Computed values

r2SCAN run on TiTaSi [Fmmm] finished: bulk modulus K = 189 GPa
r2SCAN run on ZrZn [Pm-3m, no. 221] finished: theoretical density = 7.09 g/cm^3, energy above the lowest-energy combination of other phases = -29 meV/atom, E_coh = 3.90 eV atom⁻¹, total density of states (TDOS) at EF = 0.16 per eV per atom
r2SCAN run on AcGaN [P4/nmm, no. 129] finished: ΔEf = -0.90 eV atom⁻¹
r2SCAN+rVV10 run on AlZr3N4 [Pm-3m, no. 221] finished: net magnetic moment μ = 0.00 μ_B/atom
LDA run on Sc3Ir4Zn [P4/mmm, no. 123] finished: theoretical bandgap energy = 0.00 eV
r2SCAN+rVV10 run on BaZn2O3 [Cmc21] finished: atomic volume = 14.7 A^3/atom
r2SCAN+rVV10 run on Cu2ZnSnTe3Se(-111) surface [P1, no. 1] finished: surface energy = 0.50 J/m^2
r2SCAN+U+rVV10 run on Ti2VO4(111) surface [Fdd2, no. 43] finished: surface energy = 1.78 J/m^2
r2SCAN+U+rVV10 run on CrTiNbO6 [P42nm], (210) surface (remark: may be polar) finished: surface energy = 1.60 J/m^2
r2SCAN+rVV10 run on CrTeSe [P3m1, no. 156] finished: net magnetic moment μ = 0.83 μ_B/atom
HSE06+MBD-FI (on r2SCAN+rVV10's structures) run on Ta5Se2 [I4/mmm, no. 139], scheme: MBD-FI, parts: layers finished: exfoliation energy at the HSE06+MBD-FI level = 40.1 meV/Å^2
PBEsol run on Mg2Al7 [P-31m], (10-10) surface finished: surface energy = 0.94 J/m^2
r2SCAN run on Dy4RuTe(103) surface [Pnma, no. 62] finished: surface energy = 0.84 J/m^2
r2SCAN run on alpha-AlF3 [R-3c] finished: ΔEf = -3.87 eV atom⁻¹ [experimental value: formation enthalpy -1510.4 kJ/mol (single crystal, 298.15 K, fluorine combustion calorimetry)]
HSE06 run on BiNb3O9 [P21/m] finished: theoretical Eg (direct) = 3.44 eV
r2SCAN+U run on Ga7Ti8RuF48 [P-1, no. 2] finished: bulk modulus K = 29 GPa